Computed values

Aurivillius-phase strontium bismuth tantalum oxide [Cmc21, #36], Sn-on-Bi substitution by DD-RSH-CAM (remark: this method missed its lab check) → upper limit of the stable charge-state range 1 e, lowest thermodynamically stable charge state -1 e
H_i in amorphous InGaZnO4 with a low mass density of 5.53 g/cm³, N = 168 atoms, sample 3 by r2SCAN + transition-state theory (remark: a learned potential made the glass; the activation energy is too high, to judge by measurements) → base-10 logarithm of the defect diffusivity in cm²/s at 100 °C in the +1 charge state -19.6, base-10 logarithm of the defect diffusivity in cm²/s at 200 °C in the +1 charge state -15.9, base-10 logarithm of the defect diffusivity in cm²/s at 300 °C in the +1 charge state -13.6, base-10 logarithm of the defect diffusivity in cm²/s at 400 °C in the +1 charge state -11.9
tetragonal lanthanum disilicide [I41/amd, #141], Si-site vacancy by r2SCAN → relaxation volume V_rel calculated with a supercell of 96 lattice sites -5.5 Å³
Cl-covered Si(001)-2×1, with one C atom just under the site, reaction GeH4(g) + Cl* → H* + GeH3Cl(g) (exchange with a surface group; the two bonds swap partners) at a surface Si atom, 2.36 nm² cell by transition-state theory on HSE06-D3(BJ)//r2SCAN+rVV10 (remark: not checked against measurements) → base-10 logarithm of the per-site rate (s⁻¹, per free site) of barrier crossing from the gas at 1 Torr and 400 °C -7.7, base-10 logarithm of the per-site rate (s⁻¹, per free site) of barrier crossing from the gas at 1 Torr and 600 °C -5.3, base-10 logarithm of the per-site rate (s⁻¹, per free site) of barrier crossing from the gas at 1 Torr and 800 °C -3.7, base-10 logarithm of the per-site rate (s⁻¹, per free site) of barrier crossing from the gas at 1 Torr and 1000 °C -2.6, log k (base 10, s⁻¹) referenced to the adsorbed state, T = 400 °C -0.3